Simulation summary

Ru (P6$_3$/mmc), pair of substitutional Cu and S atoms on the Ru sublattice, 96-site supercell; RPBE on rescaled r2SCAN geometries (remark: the same calculation in r2SCAN missed its lab check on indium's pairs in Cu and Ag); maximum binding energy among the configurations examined (attraction positive): 0.370 eV